First-principles data

| Formula | Case | Functional | Remark | C_Q (e²qQ/h) of ⁶⁷Zn [MHz] | η_Q |
|---|---|---|---|---|---|
| a-InGaZnO4 cooled at a rate of 3 × 10¹² K/s | Zn atom (with a share of the trapped electrons; neighbours O at 1.95, 1.96 and 2.10 Å; nearest metal In at 2.49 Å; 3.08 Å from the defect) at interstitial H (charge -1; as a hydroxyl; nearest metals Ga at 2.3 Å, Zn at 2.5 Å, Zn at 2.6 Å, In at 3.0 Å and Zn at 3.1 Å) | LAK on r2SCAN geometries | such values missed their lab check; a learned potential made the glass; it may ionize in a larger cell; metals trap two of the electrons, and in HSE06 such forms are almost never as stable as charge +1 | 22.0 | 0.63 |